Simulation summary

| formula | space group | system | method | computed band gap [eV] |
|---|---|---|---|---|
| CaNb2S6 | C2/m | -2% uniaxial strain along [100] | N12-SX | 1.8 |
| PtN2 (platinum pernitride) | Pa-3, #205 | - | TASK | 1.8 |
| Co3P2O8 | Cmce, #64 | - | PBEsol | 0.0 |
| Zn5HgS5Se | P3m1, #156 | ε_[0001] = -2.4%, uniaxial | PBEsol | 1.1 |
| SnZrMg2O6 | R3, #146 | - | LDA | 4.0 |
| ordered In0.5Ga0.5Se | R-3m, #166 | - | HISS | 0.0 |
| AuNi2Hf2 | P4/mbm, #127 | ε_biax = -1% in the (100) plane | PBEsol | 0.0 |
| Mn3V6TiZr2 | Immm, #71 | ε_[001] = +1%, uniaxial | HSEsol | 0.0 |
| ordered AlP0.75As0.25 | R3m, #160 | - | DD-RSH-CAM | 2.3 |
| NiTiGeSi | Pmn21, #31 | - | LDA | 0.0 |
| ordered NaSe0.5S0.5 | P63mc, #186 | - | vdW-DF2 | 0.9 |
| CdGaSiN3 | Cc | on the lattice of ZnGaSiN3 | DD-r²SCANH | 4.1 |